First-principles data

Within r2SCAN molecular dynamics, the recoil ejection of Cl from the surface of initially bare Cu(110), then modified (added Cl: 11.2 per nm²) (kick along the outward normal to the Cl atom, which has 2 Cl-Cu bonds to the surface and is outermost, 0.72 nm² cell at 0 K, one trajectory after a recoil of 4.817 eV) is found to have a vertical rise Δz of Cl at 103.72 fs of 3.53 angstrom.